compound, space group, functional, result
Na2LiAgI4, Pmn21, r2SCAN+rVV10, nearest-neighbour Li–I distance 2.74 Å; nearest-neighbour Ag–I distance 2.84 Å; nearest-neighbour Na–I distance 3.01 Å
Hf2FeIn, P4/mmm, r²SCAN, nearest-neighbour Hf–Fe distance 2.75 Å; nearest-neighbour Hf–In distance 3.08 Å
NiSbO4, Imma, r2SCAN+U, nearest-neighbour Ni–O distance 1.90 Å; nearest-neighbour Sb–O distance 2.01 Å
NaCrP2O7 (sodium chromium diphosphate), P21/c, r2SCAN+U, nearest-neighbour P–O distance 1.50 Å; nearest-neighbour Cr–O distance 1.93 Å; nearest-neighbour Na–O distance 2.36 Å
TlFeO2Br2, Pmm2, r2SCAN+U+rVV10, nearest-neighbour Fe–O distance 2.00 Å; nearest-neighbour Tl–O distance 2.14 Å; nearest-neighbour Fe–Br distance 2.57 Å; nearest-neighbour Tl–Br distance 2.70 Å
Sr2Fe(BO3)2, C2/m, r2SCAN+U, nearest-neighbour B–O distance 1.37 Å; nearest-neighbour Fe–O distance 2.11 Å; nearest-neighbour Sr–O distance 2.59 Å
AgPbAsO4, P-1, r²SCAN, nearest-neighbour As–O distance 1.69 Å; nearest-neighbour Ag–O distance 2.18 Å; nearest-neighbour Pb–O distance 2.36 Å
La2Ni2Ag3, C2/m, r²SCAN, nearest-neighbour spacing d(Ni–Ni) 2.39 Å; nearest-neighbour Ni–Ag distance 2.68 Å; nearest-neighbour La–Ni distance 2.90 Å